DFT results

According to r2SCAN molecular dynamics, one impact of a neutral 25 eV Ar atom on bare anatase TiO2(101) (incident along the normal, aimed at a point 0.1 Å from the highest Ti atom, on a line that passes 1.58 Å from O at the top and 0.10 Å from Ti 0.9 Å below the top, slab at 0 K, depths below the host's highest atom, negative above it) (remark: one trajectory, not a mean) has a potential energy gained by the system at time 1.2 fs of -0.02 eV, a potential energy gained by the system at time 7.1 fs of -0.02 eV, a potential energy gained by the system at time 13 fs of 0.17 eV, a potential energy gained by the system at time 18.9 fs of 1.65 eV, a potential energy gained by the system at time 26.3 fs of 11.47 eV and a potential energy gained by the system at time 29 fs of 15.55 eV. At the hybrid DFT (HSE06) level, Sn-site Os (Os_{Sn}) in rutile O2Sn (charge +3, spin 1/2, about D2h symmetry, nucleus: O with 3 Sn at 2.04 to 2.12 Å, 3.76 Å from the atom with the most spin, mean of 4 alike) shows a site-projected net spin of p character (PAW sphere) of 0.016 electrons.